Calculated properties

Task: estimate the r2SCAN result for an O atom (bonded to 2 Ga and 1 Zn; 3.21 Å from the defect) at an O vacancy holding two H (charge +2; as one H on metal and a hydroxyl; the missing O was bonded to 2 Ga and 1 Zn; nearest metals Ga at 1.6 Å, Zn at 2.7 Å, Ga at 2.8 Å, Ga at 2.8 Å and Ga at 3.1 Å) in amorphous In-Ga-Zn oxide (In:Ga:Zn = 1:2:1) (remark: such values missed their lab check; a learned potential made the glass).
Answer: ¹⁷O C_Q 5.67 MHz and asymmetry parameter of the nuclear quadrupole interaction 0.52

Task: estimate the HSE06 on r²SCAN geometries result for an O atom (bonded to 1 In and 3 Zn; 3.93 Å from the defect) at an O vacancy holding two H (charge 0; as two H on metals; the missing O was bonded to 2 Ga and 1 Zn; nearest metals Ga at 1.8 Å, Ga at 1.9 Å, Zn at 2.5 Å, Ga at 2.6 Å and Zn at 3.2 Å) in amorphous In-Ga-Zn oxide (In:Ga:Zn = 1:3:6) (remark: such values missed their lab check; a learned potential made the glass).
Answer: ¹⁷O C_Q -2.64 MHz

Q: What does LAK on r²SCAN geometries give for an O atom (bonded to 3 In and 1 Zn at 2.06 to 2.40 Å) in amorphous In-Zn mixed oxide with a molar In-to-Zn ratio of 2:1 (melt-quench model no. 4, without defects) (remark: such values missed their lab check; a learned potential made the glass)?
A: The ¹⁷O C_Q is 2.76 MHz.

Q: What does LAK on r²SCAN geometries give for an O atom (bonded to 1 In, 1 Ga and 2 Zn; 2.73 Å from the defect) at an O vacancy holding two H (charge +2; as one H on metal and a hydroxyl; the missing O was bonded to 1 In, 1 Ga and 2 Zn; nearest metals Ga at 1.9 Å, Zn at 2.0 Å, In at 2.6 Å, Ga at 3.3 Å and Zn at 3.5 Å) in amorphous indium gallium zinc oxide with an atomic ratio of In:Ga:Zn = 1:1:4 (remark: such values missed their lab check; a learned potential made the glass; the structure isn't a minimum in HSE06)?
A: The ¹⁷O C_Q is 1.84 MHz.